| formula | symmetry | method | result |
|---|---|---|---|
| CrCo3Mg2S8 | R-3m | HSE | theoretical lowest direct bandgap 2.28 eV |
| Pu2CsBr6 | C2/m | HSE | theoretical lowest direct bandgap 0.57 eV |
| K5RbBr6 | C2/m | r2SCAN+rVV10 | theoretical lowest direct bandgap 5.00 eV |
| Ni2NaIO6 | R3 | r2SCAN+U | theoretical lowest direct bandgap 2.48 eV; theoretical band gap in the presence of spin-orbit coupling 2.37 eV |